{"formula": "single K atom on Se-deficient freestanding monolayer GaSe, one Se atom removed from the top surface", "case": "where it lands from above, in a periodic sheet of 63 atoms", "xc": "HSE06+rVV10 on r2SCAN+rVV10 geometries", "HOMO level, with the atom-side vacuum level as zero [eV]": -4.15, "lowest unoccupied level relative to vacuum on the atom side [eV]": -3.34}
{"formula": "single Sn atom on S-deficient freestanding monolayer GaS, one S atom removed from the top surface", "case": "where it lands from above, in a periodic sheet of 63 atoms", "xc": "r2SCAN+rVV10", "HOMO level, with the atom-side vacuum level as zero [eV]": -5.70, "lowest unoccupied level relative to vacuum on the atom side [eV]": -4.78}
{"formula": "single Cu atom on free-standing ML 1H-MoS₂ with an in-plane S divacancy, both vacancies in the top face at adjacent sites", "case": "where it lands from above, in a periodic sheet of 79 atoms", "xc": "r2SCAN+rVV10", "HOMO level, with the atom-side vacuum level as zero [eV]": -5.24, "lowest unoccupied level relative to vacuum on the atom side [eV]": -4.87}
{"formula": "one V atom on free-standing monolayer h-BN with a four-atom hole (one N and its three neighbours)", "case": "where it lands, in a periodic sheet of 68 atoms", "xc": "r2SCAN+rVV10", "HOMO level, with the atom-side vacuum level as zero [eV]": -5.92, "lowest unoccupied level relative to vacuum on the atom side [eV]": -5.26}